crystal	case	functional	remark	initial-state O 1s core-level shift (CLS) from the mean O binding energy in the defect-free film [eV]	initial-state contribution to the O 1s binding energy shift, referenced to the same atom with no defect present [eV]
amorphous InGaZnO4 (a-InGaZnO4)	O atom (bonded to 2 In and 1 Ga; 2.53 Å from the defect) at an O vacancy (charge +2; the missing O was bonded to 3 In and 1 Zn; nearest metals Zn at 1.7 Å, In at 2.2 Å, In at 2.3 Å, Ga at 3.1 Å and Ga at 3.3 Å)	r2SCAN meta-GGA	not checked against measurements; a learned potential made the glass; includes a lasting rearrangement of the glass; without the cell's charged background, about 0.2 eV higher per unit of positive charge; with the core hole its sign may differ	-0.34	0.04